Crystal & Symmetry & Functional & Remark & Result & experiment \\
\hline
CaSO$_{4}$(100) deposited on ZrGeO$_{4}$(112), coincidence cell 2 & - & r²SCAN+rVV10 & - & ideal work of separation 1.30 J/m2; d$_{min}$ (film–substrate) 1.98 angstrom; interface dipole -1.26 eV & - \\
Tb/AlAs(110) & - & r2SCAN & - & specific interfacial energy -1.59 J/m2 & - \\
ZrC/BeTe(001) & - & r2SCAN & - & specific interfacial energy 0.302 J/m2 & - \\
Hf(0001) on top of 4H SiC(0001)A, coincidence cell 2 & - & r²SCAN+rVV10 with HSE06 band edges & this method failed a lab check: a barrier's change between two metals on one substrate & electron injection barrier 1.09 eV; hole injection barrier 2.06 eV & - \\
Zr on InGaP2(001) & - & r²SCAN with HSE06 band edges & this method failed a lab check: a barrier's change between two contacts on one III–V crystal; this method failed a lab check: a barrier's change between two nitrides or other such compounds on Si or Ge & electron injection barrier 0.557 eV; hole injection barrier 1.18 eV & - \\
cubic ZrC (100) & - & r2SCAN & - & WF 4.10 eV & ZrC (Fm-3m): work function = 3.8 eV \\
YBe$_{2}$C$_{4}$ & Cmcm, no. 63 & PBEsol & - & formation enthalpy 0.33 eV atom⁻¹ & - \\
F-43m AlAs(110) on Pa-3 MgTe2(110) & - & r²SCAN+rVV10 with HSE06 band edges & - & valence band offset of AlAs with respect to MgTe$_{2}$ -0.209 eV; conduction band offset of AlAs with respect to MgTe$_{2}$ 0.0285 eV & - \\
junction between Ga$_{0.875}$In$_{0.125}$Sb and AlSb$_{0.625}$As$_{0.375}$, pseudomorphic on GaSb(001) & - & HSE06 + SOC & - & conduction band offset of AlSb0.625As0.375 with respect to Ga0.875In0.125Sb 0.273 eV; valence band offset of Ga0.875In0.125Sb with respect to AlSb0.625As0.375 0.601 eV; calculated energy gap of AlSb0.625As0.375 1.33 eV & - \\
AlN(10$\bar{1}$0) deposited on Rb$_{2}$PtC$_{2}$(11$\bar{2}$0), coincidence cell 2 & - & r²SCAN+rVV10 & - & ideal work of separation 0.839 J/m2; d$_{min}$ (film–substrate) 2.86 angstrom; interface dipole 1.89 eV & - \\
monolayer ZrS$_{2}$ stacked on monolayer HfSeS & - & r²SCAN+rVV10 & - & interlayer binding energy per unit area 13.6 meV/Å²; d$_{int}$ 3.30 angstrom; interface dipole 0.0327 eV & - \\
Mo$_{7}$C$_{3}$ & P6$_{3}$, no. 173 & r2SCAN & - & shear modulus μ 153 GPa; E-modulus 392 GPa & - \\
CuMnAs(100) deposited on TiSi(001) & - & r²SCAN+rVV10 & - & ideal work of separation 2.44 J/m2; d$_{min}$ (film–substrate) 2.31 angstrom; contact potential difference (CPD) 0.352 eV & - \\
NbSe$_{2}$(0001) deposited on Ti$_{5}$Si$_{4}$(100) & - & r²SCAN+rVV10 & - & ideal work of separation 1.96 J/m2; d$_{min}$ (film–substrate) 2.34 angstrom; contact potential difference (CPD) 1.85 eV & - \\
Os(0001)/TaN-terminated Ta$_{2}$N(10$\bar{1}$1) stack & - & r²SCAN+rVV10 & - & ideal work of separation 3.59 J/m2; interfacial work of adhesion (bounded above by 2γ of the metal) 3.59 J/m2; Young contact angle θ$_{Y}$ 90.8 °; metal–substrate distance 2.09 angstrom & - \\
Ca$_{3}$MgHf$_{3}$ZrO$_{12}$ & P4$_{1}$, no. 76 & r2SCAN & - & ρ 6.41 g/cm³; energy relative to competing phases 39 meV per atom; E$_{coh}$ 6.90 eV atom⁻¹ & - \\
Fm-3m PbS(100) on Fm-3m CsF(100), fit 2 & - & r²SCAN+rVV10 with HSE06 band edges & - & valence band offset of PbS with respect to CsF 3.42 eV; conduction band offset of PbS with respect to CsF -3.48 eV & - \\
Fm-3m Au(111) on F-43m ZnS(111)B, fit 3 & - & r²SCAN+rVV10 with HSE06 band edges & this method failed a lab check: a barrier's change between two metals on one substrate & electron injection barrier 2.08 eV; hole injection barrier 1.33 eV & Au on ZnS: Schottky barrier for electrons = 2 eV (300 K, n-type) \\
Ge$_{2}$ON$_{2}$(110) deposited on TiO$_{2}$(112) [I4$_{1}$/amd] & - & r²SCAN+rVV10 & - & ideal work of separation 1.92 J/m2; d$_{min}$ (film–substrate) 1.77 angstrom; interface dipole -0.277 eV & - \\
Al(110) deposited on IrSb$_{3}$(110) & - & r²SCAN+rVV10 & - & d$_{min}$ (film–substrate) 2.42 angstrom & - \\
tetragonal ZrO$_{2}$(001) deposited on Y$_{3}$TaO$_{7}$(010), coincidence cell 2 & - & r²SCAN+rVV10 & - & ideal work of separation 1.68 J/m2; d$_{min}$ (film–substrate) 2.12 angstrom; interface dipole -0.193 eV & - \\
Mo$_{2}$N(001) deposited on SnF$_{4}$(001) & - & r²SCAN+rVV10 & this method failed a lab check: work of separation & ideal work of separation 1.18 J/m2 & - \\
P63/mmc WSe2(0001) on P-3m1 Pr2O3(0001) & - & r²SCAN+rVV10 with HSE06 band edges & 4f levels left out & valence band offset of WSe$_{2}$ with respect to Pr$_{2}$O$_{3}$ 1.42 eV; conduction band offset of WSe$_{2}$ with respect to Pr$_{2}$O$_{3}$ -2.37 eV & - \\
MgBr$_{2}$(0001) deposited on MgSe$_{2}$(100) & - & r²SCAN+rVV10 & - & ideal work of separation 0.177 J/m2; d$_{min}$ (film–substrate) 3.48 angstrom; interface dipole -0.111 eV & - \\